[DFT-HSE06] Ag2LaSi2 (I4/mmm), r2SCAN structure: ballistic conductance per area (across the (001) plane) = 0.347 ×10¹⁵ S/m², ballistic conductance per area (across the (100) plane) = 0.353 ×10¹⁵ S/m², ballistic conductance per area (across the (110) plane) = 0.341 ×10¹⁵ S/m², ballistic conductance per area (across the (101) plane) = 0.359 ×10¹⁵ S/m², ballistic conductance per area (across the (111) plane) = 0.350 ×10¹⁵ S/m²
[harmonic transition-state theory on r²SCAN+rVV10//rev-vdW-DF2] the reaction SiBrI2* → SiI2* + Br* on Si-terminated C49-TiSi2(021) (axes a < c < b) (remark: the same calculation in rev-vdW-DF2 missed its lab check on barriers; an adsorbate has partly split; the barrier may be far too high, as the path may not begin at the reactant's lowest pose; an earlier saddle may be higher): log10 of the backward rate constant in s⁻¹ (300 °C, per site at unit coverages) = 2.8
[scalar-relativistic MP2] an isolated pair of neutral Mn and Zn atoms, lowest electronic state found, spin-unrestricted (remark: less sure, as one determinant describes the pair poorly; unlike r2SCAN's): net number of unpaired spins (1.2 Å apart) = 3
[r²SCAN+rVV10] substrate-free HfO2 film 6 cation layers thick, cut parallel to the (-111) plane of the monoclinic P21/c crystal, bare, doped with 2 Gd for Hf and 1 O vacancy per 44 Å² cell, dopants in the second cation layer (remark: not checked against measurements): solution energy (taking up bixbyite Gd2O3 and giving off monoclinic HfO2) = 0.475 eV per Gd, change on doping in the vacuum-level step (face near the dopants minus far face) = -0.01 eV
[r²SCAN+rVV10//rev-vdW-DF2] the reaction Mo((CH3)3CN)2(N(CH3)2)2* → Mo((CH3)3CN)(N(CH3)2)2* + (CH3)3CN* on Mo(110) precovered with 4.6 H per nm², 1.75 nm² cell (remark: the same calculation in rev-vdW-DF2 missed its lab check on clean surfaces' barriers): activation barrier from the adsorbed reactant = 0.50 eV, energy of the transition state relative to the gas-phase reactant = -4.74 eV, energy of the transition state less that on the clean surface, both relative to the gas = 0.08 eV
[RPBE//rev-vdW-DF2] reaction Al(iPr-amd)I2* → Al(iPr-amd)I* + I* on Al-terminated θ-CuAl2(001), iPr-amd: N,N'-diisopropylacetamidinate (remark: the reactant is unbound in this method, so this means little): activation barrier from the adsorbed reactant = 0.06 eV
[rev-vdW-DF2//r²SCAN+rVV10] BaF2(111), reaction Ba* + 2 F* + CH4(g) → Ba vacancy + BaF(CH3)(g) + HF(g) at a top Ba atom (originally bonded to 7 F), 1.48 nm² cell (remark: r2SCAN+rVV10 missed its lab check on which materials etch): overall reaction energy per atom removed = 8.34 eV
[DFT-PBEsol] (10-10) face of AlN whose topmost Al atoms each carry one NH2 and whose topmost N atoms each carry one H, band of the symmetric C-H stretch of CH3 bonded to Si (3 modes per cell) at the reacting site after the step N-H* + SiMe3(NMe2) → N-SiMe3* + HNMe2, 0.9 nm² cell (remark: not checked against measurements; the product may have lower forms; rough, from few k-points): infrared intensity (per cell, summed over both in-plane directions) = 16 km/mol
[PBE0-D3(BJ)//ωB97X-D3(BJ)] gas-phase dissociative electron attachment e⁻ + MoO(Me-amd) → MoO⁻ + Me-amd, Me-amd: N,N'-dimethylacetamidinato (remark: not checked against measurements; a ground state's spin is unsure): thermochemical threshold energy at 0 K = 3.56 eV
[B2GP-PLYP-D3(BJ)//ωB97X-D3(BJ)] the gas-phase dissociative ionization e⁻ + Mo(O)H2 → MoH2⁺ (rearranged) + O + 2 e⁻ (remark: not checked against measurements): thermochemical threshold energy at 0 K = 13.60 eV
[LAK ΔSCF on r²SCAN geometries] amorphous Ga-Zn-O with Ga:Zn = 1:5, O atom (neighbours Zn at 1.92 Å (which has 3 O), Zn at 1.95 Å (4 O), Zn at 2.01 Å (4 O), Zn at 2.20 Å (4 O)), defect-free, quenched sample 2 (remark: not checked against measurements; a learned potential made the glass): core-level O 1s binding-energy shift (relative to its element's mean in the defect-free film) = 0.30 eV
[DFT-r2SCAN] ferroelectric orthorhombic HfO2, hafnium-site iridium (Ir_Hf): distance from the Ir atom to its nearest neighbour, O (charge +3) = 1.88 Å, displacement of the Ir atom from the lattice site (charge +3) = 0.07 Å, distance from the Ir atom to its nearest neighbour, O (charge 0) = 2.00 Å, displacement of the Ir atom from the lattice site (charge 0) = 0.27 Å, distance from the Ir atom to its nearest neighbour, O (charge -1) = 2.06 Å, displacement of the Ir atom from the lattice site (charge -1) = 0.38 Å
[transition-state theory on PBE0-D3(BJ)] gas-phase reaction GaH2(hmds) → GaH + SiMe3(NHSiMe3), hmds: bis(trimethylsilyl)amido (remark: not checked against measurements): log10 of the high-pressure rate constant in s⁻¹ (200 °C) = -12.2, log10 of the high-pressure rate constant in s⁻¹ (300 °C) = -7.7, log10 of the high-pressure rate constant in s⁻¹ (400 °C) = -4.6
[DFT-PBEsol] orthorhombic PdSi, r2SCAN structure, axes b < a < c: product ρλ of resistivity and mean free path (constant mean free path, along a) = 11.2 ×10⁻¹⁶ Ω m², product ρλ of resistivity and mean free path (constant mean free path, along b) = 15.1 ×10⁻¹⁶ Ω m², product ρλ of resistivity and mean free path (constant mean free path, along c) = 16.4 ×10⁻¹⁶ Ω m², product ρλ of resistivity and mean free path (constant mean free path, from the conductivity's mean over directions) = 13.9 ×10⁻¹⁶ Ω m²
[DFT-PBEsol] B-doped wurtzite GaN with B on 8.33% of cation sites, (0001) film at 0% biaxial strain, one quasi-random Ga44B4N48 cell, uniform polarization reversal through the layered hexagonal structure (remark: not checked against measurements): switching barrier = 469.1 meV per formula unit, energy of the reversed state relative to the start, with the dopants left in place = 0.0 meV per formula unit
[r²SCAN + SOC] Bi3In5 (I4/mcm), r2SCAN structure (remark: without dispersion, so weakly bound layers or chains may lie too far apart): ballistic conductance per area (across the (001) plane) = 0.213 ×10¹⁵ S/m², ballistic conductance per area (across the (100) plane) = 0.254 ×10¹⁵ S/m², ballistic conductance per area (across the (110) plane) = 0.258 ×10¹⁵ S/m², ballistic conductance per area (across the (101) plane) = 0.246 ×10¹⁵ S/m², ballistic conductance per area (across the (111) plane) = 0.251 ×10¹⁵ S/m²